crystal, space group, theory, formation energy [eV/atom]
magnesium metastannate, "I4/mcm, #140", DFT-r2SCAN, -1.95
NH4NiPO4·H2O, Pmn21, r2SCAN+U+rVV10, -1.33
Rh2TeO6, "P4_2/mnm, #136", DFT-r2SCAN, -0.99
Cs2CaH4, I4/mmm, DFT-r2SCAN, -0.45
Bi3O5, "P-1, #2", DFT-r2SCAN, -1.16
HgIn6Te4, "P-1, #2", r2SCAN+rVV10, -0.23
BaZn2V2O8, P-3, DFT-r2SCAN, -2.49
MgZnTe2, P3m1, r2SCAN+rVV10, -0.75